At the r2SCAN level, interstitial Mo (Moᵢ) in tetragonal MoSi₂ (I4/mmm) (remark: not checked against measurements; its lowest form is Mo on Si's site plus Si interstitial; a lower path may exist) shows a migration volume (along c) of 4.1 Å³, a Vineyard attempt frequency (along c) of 13 THz and a magnitude of the saddle's imaginary frequency (along c) of 2.3 THz.

According to PBEsol ΔSCF on HSE06 geometries, a Si atom (bonded to 2 O at 1.65 to 1.69 Å, 1 N at 1.76 Å and 1 C at 1.90 Å; 1.9 Å from the defect's centre; 2.1 Å into the amorphous SiO2 from the interface at the Si face (0001) of 4H-SiC) at an O vacancy (charge +1; spin moment 1 μB; 2.0 Å into the amorphous SiO2 from the interface at the Si face (0001) of 4H-SiC) in a stack of nitrided SiO₂ on the (0001) and (000-1) faces of 4H-SiC (remark: atoms' shifts narrowly missed their lab check; one small model of the interface; the mean of any spin-split line; atoms move off their sites; the carrier is trapped on other atoms nearby; the frozen core made Si's shifts 12% too large in test molecules; includes this model's interface dipole) has a core-level Si 2p binding-energy shift (relative to the mean line inside the 4H-SiC without the defect) of 1.62 eV.

According to HSE06 on r2SCAN geometries, an O atom (bonded to 1 In and 2 Ga; 2.88 Å from the defect) at an O vacancy holding one H (charge +1; as H on metal; the missing O was bonded to 2 In and 2 Ga; nearest metals Ga at 1.8 Å, In at 2.2 Å, Ga at 2.3 Å, In at 2.4 Å and Ga at 3.4 Å) in amorphous In-Ga oxide (In:Ga = 2:1) (remark: such values missed their lab check; a learned potential made the glass; the structure isn't a minimum in HSE06; the sign means little, as η is near 1) has a quadrupole coupling C_Q of ¹⁷O of 5.35 MHz.

At the DD-RSH-CAM level, Y on the Cd site (Y_Cd) in zinc blende CdTe (F-43m) (remark: this method missed its lab check) shows a highest stable charge of 1 e and a lowest stable charge of 0.00 e.

According to HSE06-D3(BJ)//r2SCAN+rVV10, a neutral C atom on As's site in clean GaAs(001)-c(4×4)β, strained by +3.0% in its plane (lateral cell area of 1.35 nm²) (remark: r2SCAN+rVV10 missed its lab check; its electronic state is in doubt; may include the trapping of the dopant's carrier) has a segregation energy from the eighth atomic layer to the fourth atomic layer (negative if favourable) of -0.55 eV.

According to rev-vdW-DF2 with HSE06 band edges, Ca on Pb's site in tetragonal PbTiO3 (P4mm) (with the pure elements as reservoirs) (remark: not checked against measurements) has a formation energy with Fermi level in mid gap of -4.18 eV and a most stable charge with Fermi level in mid gap of 0.00 e.

At the r2SCAN+rVV10 level, h-BN-like Al₀.₇₅Sc₀.₂₅N with 6.25% Zr and 2.08% compensating vacancies on the cation sublattice, constrained to be planar (epitaxially strained to the (0001) plane of the wurtzite phase at -1% biaxial strain, single Al₃₂Sc₁₂Zr₃N₄₈ SQS) shows an effective coordination number of Al of 3.4, a mean bond length of Al of 1.838 Å, an effective coordination number of Sc of 4.2, a mean bond length of Sc of 2.037 Å, an effective coordination number of Zr of 4.4 and a mean bond length of Zr of 2.041 Å.

According to DD-PBE0 on HSE06 geometries, Zn on the Zr site (Zn_Zr) in monoclinic ZrO₂ (charge -1, spin 1/2, about C1 symmetry, nucleus: Zr with 7 O at 2.06 to 2.28 Å, 2.13 Å from the atom with the most spin) (remark: this charge is never the stable one) has a quadrupole coupling eQVzz/h of ⁹¹Zr of 20.1 MHz and a net spin on the atom (in its Voronoi cell) of -0.009 electrons.

According to BEEF-vdW on rev-vdW-DF2 geometries, an ordered monolayer of the carboxylic acid C5H10O2 (R-COOH → RCOO* + H*, R = butyl, H* on a surface anion) on bare (111) surface of Cu₂O (areal density 4.84 nm⁻², 3-molecule supercell) (remark: this kind of calculation missed its lab check; such changes were mostly too negative; a non-stoichiometric surface may be more stable; not every molecule is bonded to the surface; protons moved, so the layer isn't quite the equation's product; includes a rearrangement of the surface) has a change in work function on coating (the step in the vacuum level, with no band bending) of -1.43 eV.

According to r2SCAN, an O atom (bonded to 4 Zn; 3.15 Å from the defect) at an O vacancy holding one H (charge -1; as H on metal; the missing O was bonded to 1 Ga and 3 Zn; nearest metals Ga at 1.7 Å, Zn at 1.8 Å, Zn at 2.3 Å, Zn at 2.6 Å and Zn at 3.1 Å) in amorphous Ga-Zn-O with Ga:Zn = 1:5 (remark: such values missed their lab check; a learned potential made the glass; it may ionize in a larger cell; metals trap two of the electrons, and in HSE06 such forms are almost never as stable as charge +1) has a quadrupole coupling C_Q of ¹⁷O of 2.89 MHz and a field-gradient asymmetry η of 0.68.

At the HSE06 on r2SCAN geometries level, an In atom (bonded to 5 O; 3.03 Å from the defect) at an O vacancy with one H 4.3 Å away (charge +1; as H on metal; the missing O was bonded to 1 In and 2 Ga; the metals nearest to the vacant site are Ga at 1.9 Å, In at 2.0 Å, Ga at 2.3 Å, In at 2.9 Å and Ga at 3.5 Å) in amorphous In-Ga-O with In:Ga = 1:2 (remark: such values missed their lab check, which had only other elements; a learned potential made the glass) shows a quadrupole coupling C_Q of ¹¹⁵In of 320 MHz.

At the PBEsol on HSE06 geometries level, the Lu–Si complex (Lu_Hf–Si_Hf) in monoclinic HfO₂ (P2₁/c) (charge 0, spin 1/2, about C1 symmetry, nucleus: O with 3 Hf at 2.11 to 2.16 Å and 1 O at 2.12 Å, with the most spin) (remark: a lower, rearranged state exists) shows an isotropic ¹⁷O hyperfine coupling a of -52.5 MHz, an axial ¹⁷O hyperfine coupling b (A∥ = a + 2b) of -70.3 MHz, a quadrupole coupling eQVzz/h of ¹⁷O of -5.75 MHz and a net spin on the atom (in its Voronoi cell) of 0.442 electrons.